Calculated properties

Q: What does DFT (PBEsol) give for monoclinic Sn2Ge3S2Te3 [Cm] (-0.8% uniaxial strain along [010])?
A: The E_strain is 0.378 meV/atom and the axial stress under uniaxial loading (tensile positive) is -0.551 GPa.

Task: estimate the PBE+D3(BJ) result for trigonal In3GaTeSe3 [P3m1] (-1.2% biaxial strain in the (0001) plane).
Answer: E_strain 2.348 meV/atom and mean in-plane stress (negative in compression) -0.959 GPa

Q: What does MACE-MPA-0 (machine-learned potential) give for monoclinic BeZnSTe [Cm] (+1.6% biaxial strain in the (001) plane, other dimensions held)?
A: The E_strain is 4.166 meV/atom and the mean in-plane stress (negative in compression) is 1.912 GPa.

Task: estimate the PET-OMAD-S (machine-learned potential) result for orthorhombic WMo2Si6 [C222] (-3% uniaxial strain along [010]).
Answer: E_strain 13.78 meV/atom and axial stress under uniaxial loading (tensile positive) -11.73 GPa